First-principles data

At the HSE06 on r2SCAN+rVV10 geometries level, a free-standing (110) slab of monoclinic (P21/c) HfO2 with 8 cation layers (at -1.5% biaxial strain, bare) (remark: this method missed its lab check; the k-mesh can miss a band edge) shows an ionisation energy I from bulk Ev (mean of top and bottom faces) of 6.98 eV.

At the r2SCAN+rVV10 level, a free-standing (100) slab of monoclinic (P21/c) Hf0.5Zr0.5O2 with 5 cation layers (Hf and Zr in alternate planes, bare) (remark: not checked against measurements; the k-mesh can miss a band edge) shows an ionization energy (IE) on the side with the higher vacuum energy of 7.48 eV, an ionization energy of the surface with the lower vacuum level of 7.24 eV, an electron affinity (E_vac − EC), higher-E_vac face of 3.45 eV, an E_vac − E_CBM on the side where the vacuum level is lower of 3.22 eV and a theoretical band gap Eg (counting any surface states) of 4.02 eV.

At the r2SCAN+rVV10 level, a free-standing (001) film of 6 cation layers cut from polar orthorhombic (Pca21) ZrO2 (polar axis c, at -3% biaxial strain, bare, faces named by its polarization as cut) (remark: not checked against measurements; the film left that phase as it relaxed, and what it became depends on the search; the k-mesh can miss a band edge) shows an ionization energy at the positive polar face of 7.78 eV, an ionisation energy I of the surface with negative bound charge of 7.78 eV, an EA of the positively polarized surface of 3.71 eV, an electron affinity (negative polarization face) of 3.71 eV and a theoretical band gap Eg (counting any surface states) of 4.07 eV.

At the one-shot HSE06 on r2SCAN+rVV10 orbitals and geometries level, a self-standing TiO2(001) film of 6 cationic layers derived from the bulk brookite structure (indexed on a 9.2 × 5.4 × 5.1 Å cell, at +2% biaxial strain, bare) (remark: not checked against measurements; the k-mesh can miss a band edge) shows an ionisation potential averaged over the two faces of 8.25 eV.